Computed values

When CaOsSi3 [I4mm] is calculated with r2SCAN, the mass density is 6.01 g/cm³, the energy relative to competing phases is 113 meV per atom, the cohesive energy is 5.25 eV per atom and the DOS at the Fermi level is 0.34 per eV per atom.
When BaBrF₅Pb₂ [P4/mmm, tetragonal] is calculated with r2SCAN+rVV10, the mass density is 7.23 g/cm³, the energy relative to competing phases is 17 meV per atom and the cohesive energy is 4.51 eV per atom.
We ran r2SCAN on BeCoIrTi [F-43m, cubic] and found that its atomic volume is 12 Å3/atom.
We ran r2SCAN on La2BiO4Br [P4mm] and found that its calculated energy gap is 2.2 eV.
When Cs2LuF5 [I-4m2] is calculated with HSE06, the calculated energy gap is 6.5 eV.
When Ba2BiInSe5 (Cmc21) is measured, the band gap is 1.4 eV. When Ba₂BiInSe₅ [Cmc2₁, orthorhombic] is calculated with HSE06+D3, the calculated energy gap is 1.8 eV.
When hexagonal GaInO₃ [P6₃/mmc, hexagonal] is calculated with r2SCAN with independent particles and HSE06's gap, where absorption reaches 1 per μm (remark: by direct transitions alone, 0.26 eV above the indirect gap), the photon energy at which the absorption coefficient reaches 1 μm⁻¹ is 3.54 eV.
When CuTe2 [P-3m1] is calculated with r2SCAN+rVV10, the DOS at the Fermi level is 0.495 per eV per atom.
We ran r2SCAN+rVV10 on Hf3Cl10 [Cm] and found that its magnetic moment is 0.0 μB per atom.
When BeCHo₂O₆ [R32, rhombohedral] is calculated with r2SCAN (remark: 4f moments left out), the magnetic moment is 0.0 μB per atom.
When Cu₂F₃O [P-1, triclinic] is calculated with r2SCAN, the formation energy is -1.4 eV per atom.
When ThSi2 (P6/mmm) is measured, the superconducting temperature is 2.4 K (β). When AlB2-type thorium disilicide is calculated with anisotropic Eliashberg theory in PBEsol, the anisotropic Eliashberg Tc is 0.3 K.